{"formula": "AsP3Te6", "sg": "Cm", "xc": "vdW-DF3-opt1", "excess enthalpy over a mechanical mixture of R-3m As2Te3 and R-3m P2Te3 [meV per atom]": 3.177}